Computed values

harmonic transition-state theory on rev-vdW-DF2 predicts that the reaction Rh(CH2CHCH2)(CO)2* → Rh(CH2CHCH2)(CO)* + CO* on Rh(111) precovered with 7.9 O per nm² (1.01 nm² cell) (remark: this method missed its lab check on clean surfaces' barriers; the layer rearranges into a higher form than its reference, and a lower one may exist; the saddle has no imaginary mode on a rigid slab; the search may have missed a lower arrangement of the layer; may be too fast, as any rise to the separated fragments isn't counted) has a log10 kf(200 °C) in s⁻¹ of 7.3, a log10 kf(300 °C) in s⁻¹ of 8.3 and a log10 kf(400 °C) in s⁻¹ of 9.0.
harmonic transition-state theory on r2SCAN+rVV10//rev-vdW-DF2 gives the reaction Ir(CH2CHCHCH2)(Cp)* → Ir(cyclo[CCHCHCHCH])(CH2CHCHCH2)* + H* on Ir(111) precovered with 7.4 O per nm² (lateral cell area: 1.61 nm²) (remark: the same calculation in rev-vdW-DF2 missed its lab check on clean surfaces' barriers; may be too fast, as any rise to the separated fragments isn't counted) a log10 kf(200 °C) in s⁻¹ of 9.6, a log10 kf(300 °C) in s⁻¹ of 10.3 and a log10 kf(400 °C) in s⁻¹ of 10.9.
harmonic transition-state theory on optB88-vdW//rev-vdW-DF2 predicts that the surface reaction NH₃* → NH₂* + H* over Ru(101̄5) in the presence of 1.8 adsorbed acac groups per nm² (1.69 nm² cell, acac: acetylacetonate) (remark: the same calculation in rev-vdW-DF2 missed its lab check on clean surfaces' barriers) has a log10 kf(200 °C) in s⁻¹ of 1.6, a log10 kf(300 °C) in s⁻¹ of 3.5, a log10 kf(400 °C) in s⁻¹ of 4.9 and a log10 kb (s⁻¹ per site, unit coverages) at 300 °C of 0.7.
harmonic transition-state theory on rev-vdW-DF2 gives HCOOH(ads) → HCOO(ads) + H(ads) on Mo(321) at a PhEt precoverage of 1.2 nm⁻² (1.67 nm² cell, PhEt: ethylbenzene) (remark: this method missed its lab check on clean surfaces' barriers) a log10 kf(200 °C) in s⁻¹ of 9.5, a log10 kf(300 °C) in s⁻¹ of 10.1, a log10 kf(400 °C) in s⁻¹ of 10.5 and a log10 kb (s⁻¹ per site, unit coverages) at 300 °C of -3.0.
harmonic transition-state theory on r2SCAN+rVV10//rev-vdW-DF2 gives the reaction Al(C2H5)2(Cp)* → Al(C2H5)2* + (Cp)* on Al-terminated θ-CuAl2(001) (remark: the same calculation in rev-vdW-DF2 missed its lab check on barriers; an adsorbate's ring lies on the surface, and has nearly left its metal) a log10 kf(200 °C) in s⁻¹ of 10.1, a log10 kf(300 °C) in s⁻¹ of 10.7 and a log10 kf(400 °C) in s⁻¹ of 11.1.